Relaxed structures from a DFT study of Mo substituting for Al at the Σ9 (221)[1-10] symmetric tilt grain boundary in CsCl-type NiAl

They can include metastable forms and reference structures, such as a clean host or a free molecule. Learned potentials proposed many of the starting structures, and made any amorphous part.

A slab (Al83MoNi84), relaxed in r2SCAN with the first 21 atoms held:
168
Lattice="6.075 6.075 0 -6.075 6.075 0 0 0 39.63" pbc="T T F"
Ni -2.024 4.349 16.581
Ni 2.026 4.349 16.581
Ni 0.001 10.424 16.581
Ni -4.049 5.957 16.733
Ni 0.001 5.957 16.733
Ni 4.051 5.957 16.733
Al -2.024 2.251 17.849
Al 2.026 2.251 17.849
Al 0.001 8.326 17.849
Al 0.001 0.313 17.891
Al -2.024 6.388 17.891
Al 2.026 6.388 17.891
Al -4.049 4.27 18.435
Al 0.001 4.27 18.435
Al 4.051 4.27 18.435
Ni 0.001 2.087 19.417
Ni -2.024 8.162 19.417
Ni 2.026 8.162 19.417
Ni -4.049 6.499 19.472
Ni 0.001 6.499 19.472
Ni 4.051 6.499 19.472
Al 0.004 0.61 6.496
Al -2.021 6.685 6.496
Al 2.029 6.685 6.496
Ni -4.046 8.021 7.013
Ni 0.004 8.021 7.013
Ni 4.054 8.021 7.013
Al 0.004 3.304 7.236
Al -2.021 9.379 7.236
Al 2.028 9.379 7.236
Ni -2.021 4.577 7.86
Ni 2.029 4.577 7.86
Ni 0.004 10.652 7.86
Al -4.047 5.936 8.208
Al 0.003 5.936 8.208
Al 4.053 5.936 8.208
Ni 0.003 1.225 8.837
Ni -2.022 7.3 8.837
Ni 2.028 7.3 8.837
Al -2.023 2.574 9.283
Al 2.027 2.574 9.283
Al 0.002 8.649 9.283
Ni 0.003 3.94 9.694
Ni -2.022 10.015 9.694
Ni 2.028 10.015 9.694
Al -2.023 5.277 10.21
Al 2.027 5.277 10.21
Al 0.002 11.352 10.21
Ni -4.048 6.618 10.672
Ni 0.002 6.618 10.672
Ni 4.052 6.618 10.672
Al 0.002 1.907 11.177
Al -2.023 7.982 11.177
Al 2.027 7.982 11.177
Ni -2.024 3.257 11.645
Ni 2.026 3.257 11.645
Ni 0.001 9.332 11.644
Al -4.049 4.591 12.102
Al 0.001 4.591 12.102
Al 4.051 4.591 12.102
Ni -2.025 5.954 12.623
Ni 2.025 5.954 12.623
Ni 0 12.028 12.624
Al -4.049 7.306 13.047
Al 0.001 7.306 13.047
Al 4.051 7.306 13.047
Ni 0 2.54 13.568
Ni -2.025 8.614 13.568
Ni 2.025 8.614 13.568
Al -2.024 3.953 14.038
Al 2.026 3.953 14.038
Al 0.001 10.027 14.038
Ni -4.051 5.316 14.409
Ni -0.001 5.316 14.408
Ni 4.05 5.316 14.409
Al 0 0.491 15.147
Al -2.025 6.566 15.147
Al 2.025 6.566 15.147
Ni -4.05 8.033 15.359
Ni -0.001 8.033 15.359
Ni 4.05 8.033 15.359
Al 0.001 3.279 15.898
Al -2.024 9.354 15.898
Al 2.026 9.354 15.898
Al -2.024 5.571 20.412
Al 2.026 5.571 20.412
Al 0.001 11.648 20.412
Al -2.024 2.722 20.873
Al 2.025 2.722 20.873
Ni -4.051 4.189 20.867
Ni -0.001 4.191 20.868
Ni 4.05 4.189 20.867
Al 0 8.795 20.872
Ni 0 1.58 21.8
Ni -2.027 7.652 21.797
Ni 2.026 7.652 21.797
Al 0 6.25 22.137
Al -4.05 6.25 22.134
Al 4.052 6.25 22.133
Ni -2.025 4.802 22.664
Ni 2.025 4.803 22.665
Ni 0 10.872 22.662
Al 0.001 3.515 23.169
Al -2.026 9.586 23.167
Al 2.026 9.586 23.167
Ni -2.023 2.154 23.575
Ni 2.023 2.153 23.575
Ni 0 8.231 23.571
Al 0 0.788 24.092
Al -2.024 6.868 24.091
Al 2.025 6.868 24.091
Ni -4.047 5.531 24.53
Ni 0 5.537 24.547
Ni 4.048 5.532 24.53
Al -2.024 4.18 25.045
Al 2.024 4.18 25.045
Al 0 10.252 25.049
Ni 0 2.822 25.522
Ni -2.031 8.899 25.521
Ni 2.03 8.9 25.52
Al -4.05 7.557 25.977
Al 0 7.569 25.977
Al 4.049 7.557 25.977
Ni 0 0.124 26.503
Ni -2.021 6.206 26.5
Ni 2.021 6.206 26.501
Al -4.048 4.86 26.916
Al -0.001 4.866 26.922
Al 4.047 4.86 26.916
Ni -2.022 3.546 27.426
Ni 2.021 3.546 27.426
Ni 0 9.627 27.449
Al 0 2.111 27.886
Al -2.023 8.209 27.89
Al 2.021 8.208 27.89
Ni -4.027 6.836 28.314
Ni 4.027 6.836 28.313
Ni 0 6.859 28.315
Al -0.001 11.661 29.042
Al -2.014 5.569 29.069
Al 2.013 5.57 29.068
Ni -4.034 4.129 29.225
Ni 0 4.097 29.204
Ni 4.036 4.129 29.226
Al -2.022 2.798 29.752
Al 2.021 2.8 29.752
Al 0 8.922 29.777
Ni 0.001 1.703 30.374
Ni -2.022 7.767 30.365
Ni 2.021 7.768 30.367
Ni -4.055 6.184 30.62
Ni 0 6.153 30.596
Ni 4.055 6.186 30.62
Al -0.001 3.801 31.663
Al -2.05 9.821 31.689
Al 2.049 9.824 31.688
Al -0.001 12.003 31.896
Al -2.053 6.042 31.994
Al 2.052 6.038 31.992
Mo 0 7.934 32.218
Al -4.117 7.874 32.321
Al 4.113 7.873 32.322
Ni -1.997 4.012 33.102
Ni 1.995 4.012 33.102
Ni -4.091 5.551 33.133
Ni -0.001 5.647 33.133
Ni 4.09 5.55 33.132
Ni 0 10.084 33.188
